First-principles data

## Sn₂Te₃Se (R3̄m)
PBEsol results
enthalpy of formation: -0.14 eV per atom

## intermetallic ScMn₆Sn₆ (P6/mmm), spins ferromagnetic
PBE results
remark: doubtful: it includes the strain energy of another functional's geometry
enthalpy of formation: -0.04 eV per atom

## KDyS₂ (potassium dysprosium sulfide) (R3̄m)
PBE results
enthalpy of formation: -1.83 eV per atom

## Li₂FeO₂ (lithium iron oxide) (P3̄m1)
PBE results
remark: doubtful: it includes the strain energy of another functional's geometry
enthalpy of formation: -1.45 eV per atom